DFT results

According to DFT (r2SCAN), ZnCr5Se8 in F-43m (at 300 K) has a phonon frequency below which 50% of the heat is carried of 42 cm^-1 and a phonon frequency below which 90% of the heat is carried of 96 cm^-1.

At the r²SCAN+rVV10 level, Cd1 In4 Sb4 Se1 in R3m, #160 (temperature: 600 K) shows a phonon frequency below which 50% of the heat is carried of 26 cm^-1 and a phonon frequency below which 90% of the heat is carried of 62 cm^-1.

At the DFT (r2SCAN) level, Zn2SnO4 in Cmmm (at 600 K) shows a phonon frequency below which 50% of the heat is carried of 70 cm^-1 and a phonon frequency below which 90% of the heat is carried of 230 cm^-1.

According to DFT (r2SCAN), cesium indium pyrophosphate in P21/c, #14 (temperature: 300 K) has a phonon frequency below which 50% of the heat is carried of 47 cm^-1 and a phonon frequency below which 90% of the heat is carried of 328 cm^-1.

At the DFT (r2SCAN) level, CaMg2P2 in P-3m1 (at 600 K) shows a phonon frequency below which 50% of the heat is carried of 100 cm^-1 and a phonon frequency below which 90% of the heat is carried of 205 cm^-1.

According to DFT (r2SCAN), Rh2(SeO3)3 in P63/m (at 600 K) has a phonon frequency below which 50% of the heat is carried of 43 cm^-1 and a phonon frequency below which 90% of the heat is carried of 94 cm^-1.

According to r²SCAN+rVV10, Ca1 Mg1 P1 Sb1 Sr1 in Cmc21, #36 (temperature: 600 K) has a phonon frequency below which 50% of the heat is carried of 44 cm^-1 and a phonon frequency below which 90% of the heat is carried of 122 cm^-1.

At the DFT (r2SCAN) level, As2 Ba1 Zn2 in P-3m1, #164 (temperature: 300 K) shows a phonon frequency below which 50% of the heat is carried of 43 cm^-1 and a phonon frequency below which 90% of the heat is carried of 96 cm^-1.

According to r²SCAN+rVV10, Cs2 Cu1 Nb1 Se4 in Fddd, #70 (temperature: 300 K) has a phonon frequency below which 50% of the heat is carried of 29 cm^-1 and a phonon frequency below which 90% of the heat is carried of 101 cm^-1.

At the r²SCAN+U level, nickel trifluoride in R-3, #148 (temperature: 300 K) shows a phonon frequency below which 50% of the heat is carried of 75 cm^-1 and a phonon frequency below which 90% of the heat is carried of 133 cm^-1.

According to DFT (r2SCAN), Ga1 La1 O1 S2 in Pca21, #29 (temperature: 300 K) has a phonon frequency below which 50% of the heat is carried of 49 cm^-1 and a phonon frequency below which 90% of the heat is carried of 139 cm^-1.

At the DFT (r2SCAN) level, Be1 Cd3 O4 in Pmn21, #31 (temperature: 300 K) shows a phonon frequency below which 50% of the heat is carried of 47 cm^-1 and a phonon frequency below which 90% of the heat is carried of 105 cm^-1.

At the DFT (r2SCAN) level, chalcopyrite zinc tin nitride (temperature: 300 K) shows a phonon frequency below which 50% of the heat is carried of 71 cm^-1 and a phonon frequency below which 90% of the heat is carried of 168 cm^-1.

At the DFT (r2SCAN) level, Ba1 In2 O7 Pr2 in P42/mnm, #136 (temperature: 300 K) shows a phonon frequency below which 50% of the heat is carried of 47 cm^-1 and a phonon frequency below which 90% of the heat is carried of 178 cm^-1.

According to r²SCAN+U, MnTeO3 in Pnma (at 300 K) has a phonon frequency below which 50% of the heat is carried of 54 cm^-1 and a phonon frequency below which 90% of the heat is carried of 230 cm^-1.

According to r²SCAN+rVV10, Al1 Ga1 Se3 in Cc, #9 (temperature: 600 K) has a phonon frequency below which 50% of the heat is carried of 38 cm^-1 and a phonon frequency below which 90% of the heat is carried of 83 cm^-1.

According to DFT (r2SCAN), Zn2InCr3S8 in R-3m (at 300 K) has a phonon frequency below which 50% of the heat is carried of 44 cm^-1 and a phonon frequency below which 90% of the heat is carried of 146 cm^-1.

According to DFT (r2SCAN), Ca2 F6 Mg1 in P42/mnm, #136 (temperature: 300 K) has a phonon frequency below which 50% of the heat is carried of 81 cm^-1 and a phonon frequency below which 90% of the heat is carried of 247 cm^-1.

At the DFT (r2SCAN) level, ordered Mg0.2Zn0.8Se in P3m1, #156 (temperature: 300 K) shows a phonon frequency below which 50% of the heat is carried of 48 cm^-1 and a phonon frequency below which 90% of the heat is carried of 95 cm^-1.

According to r²SCAN+U, Hf1 O7 Si2 V1 in C2, #5 (temperature: 300 K) has a phonon frequency below which 50% of the heat is carried of 62 cm^-1 and a phonon frequency below which 90% of the heat is carried of 178 cm^-1.

At the r²SCAN+U level, barium nickel pyrophosphate in P-1, #2 (temperature: 300 K) shows a phonon frequency below which 50% of the heat is carried of 50 cm^-1 and a phonon frequency below which 90% of the heat is carried of 176 cm^-1.

At the DFT (r2SCAN) level, Bi4 Ca1 O9 in P2/c, #13 (temperature: 300 K) shows a phonon frequency below which 50% of the heat is carried of 37 cm^-1 and a phonon frequency below which 90% of the heat is carried of 207 cm^-1.

At the DFT (r2SCAN) level, AgAlSi3O8 in P-1 (at 300 K) shows a phonon frequency below which 50% of the heat is carried of 198 cm^-1 and a phonon frequency below which 90% of the heat is carried of 575 cm^-1.

At the DFT (r2SCAN) level, Hf3 N1 Zn3 in Fd-3m, #227 (temperature: 300 K) shows a phonon frequency below which 50% of the heat is carried of 50 cm^-1 and a phonon frequency below which 90% of the heat is carried of 140 cm^-1.

At the DFT (r2SCAN) level, B2 In1 O6 Sc1 in R-3, #148 (temperature: 300 K) shows a phonon frequency below which 50% of the heat is carried of 82 cm^-1 and a phonon frequency below which 90% of the heat is carried of 224 cm^-1.

At the r²SCAN+U level, cubic tricobalt tetroxide (temperature: 600 K) shows a phonon frequency below which 50% of the heat is carried of 100 cm^-1 and a phonon frequency below which 90% of the heat is carried of 276 cm^-1.

At the r²SCAN+U level, cubic Cr3B7O13Br (temperature: 300 K) shows a phonon frequency below which 50% of the heat is carried of 74 cm^-1 and a phonon frequency below which 90% of the heat is carried of 265 cm^-1.

At the DFT (r2SCAN) level, H4 K2 Mg1 in I4/mmm, #139 (temperature: 300 K) shows a phonon frequency below which 50% of the heat is carried of 62 cm^-1 and a phonon frequency below which 90% of the heat is carried of 124 cm^-1.

According to r²SCAN+rVV10, La4 N2 Se1 Te2 in C2/m, #12 (temperature: 300 K) has a phonon frequency below which 50% of the heat is carried of 51 cm^-1 and a phonon frequency below which 90% of the heat is carried of 148 cm^-1.

At the DFT (r2SCAN) level, PtScTaO6 in P42nm (at 600 K) shows a phonon frequency below which 50% of the heat is carried of 68 cm^-1 and a phonon frequency below which 90% of the heat is carried of 171 cm^-1.

At the DFT (r2SCAN) level, Co1 N3 Sr3 in P63/m, #176 (temperature: 600 K) shows a phonon frequency below which 50% of the heat is carried of 47 cm^-1 and a phonon frequency below which 90% of the heat is carried of 130 cm^-1.

According to r²SCAN+U, Ni2 O6 Sr1 Te1 in R3, #146 (temperature: 600 K) has a phonon frequency below which 50% of the heat is carried of 49 cm^-1 and a phonon frequency below which 90% of the heat is carried of 130 cm^-1.